1. P-4m2 Si3Ge with 1.9×10²⁰ B atoms/cm³ occupying 1.56% of the Ge positions, ordered alloy, neutral dopants in a periodic supercell, undoped r2SCAN lattice parameters: r²SCAN (remark: not checked against measurements) SOC-induced change in E_VBM − E_F (undoped host, rigid-band approximation, same hole concentration) 0.035 eV
2. hexagonal SiC (4H, P6₃mc) containing 3.8×10²⁰ P atoms/cm³ in place of 0.781% of the Si atoms, periodic array of neutral dopants, site beside 4 C (quasi-cubic), at the undoped r2SCAN lattice, site symmetry 3m: r²SCAN (remark: not checked against measurements; another form is close in energy, and other methods may prefer it) Δ_SOC(E_F − E_C) for the undoped host with rigid bands at the same electron concentration n 0.000 eV
3. hexagonal GaN (P63mc) in which Be substitutes for 2.08% of the Ga (dopant concentration 9.2×10²⁰ cm⁻³), neutral dopants in a periodic supercell, undoped r2SCAN lattice parameters: r²SCAN (remark: not checked against measurements) SOC-induced change in E_VBM − E_F (undoped host, rigid-band approximation, same hole concentration) 0.002 eV
4. 3C-SiC (F-43m) with N on 0.926% of the C sites (4.5×10²⁰ cm⁻³), periodic array of neutral dopants, at the undoped r2SCAN lattice: r²SCAN (remark: not checked against measurements) Δ_SOC(E_F − E_C) for the undoped host with rigid bands at the same electron concentration n -0.001 eV
5. 7.6×10²⁰ cm⁻³ As-doped SiC (polytype 3C, F-43m, C-site dopant fraction 1.56%), neutral dopants in a periodic supercell, undoped r2SCAN lattice parameters: r²SCAN (remark: not checked against measurements) Δ_SOC(E_F − E_C) for the undoped host with rigid bands at the same electron concentration n 0.000 eV
6. GaAs (F-43m) with Si on 3.7% of the As sites (8.1×10²⁰ cm⁻³), periodic array of neutral dopants, at the undoped r2SCAN lattice: r²SCAN (remark: not checked against measurements) SOC-induced change in E_VBM − E_F (undoped host, rigid-band approximation, same hole concentration) 0.097 eV
7. Ge (Fd-3m) with Bi on 1.56% of the Ge sites (6.8×10²⁰ cm⁻³), periodic array of neutral dopants, at the undoped r2SCAN lattice, conduction band edge taken at L: r²SCAN (remark: not checked against measurements) Δ_SOC(E_F − E_C) for the undoped host with rigid bands at the same electron concentration n 0.000 eV
8. heavily doped InP (F-43m) with 1.56% substitution of In by Si ([Si] = 3.1×10²⁰ cm⁻³), periodic dopants (q = 0), undoped r2SCAN+rVV10 cell: r²SCAN (remark: not checked against measurements) Δ_SOC(E_F − E_C) for the undoped host with rigid bands at the same electron concentration n -0.002 eV
9. In2O3 (space group Ia-3) with 6.25% of the In atoms replaced by Nb (1.9×10²¹ cm⁻³), periodic array of neutral dopants, site beside 6 O, at the undoped r2SCAN lattice, site symmetry 2: r²SCAN (remark: not checked against measurements; another form is close in energy, and other methods may prefer it) Δ_SOC(E_F − E_C) for the undoped host with rigid bands at the same electron concentration n -0.002 eV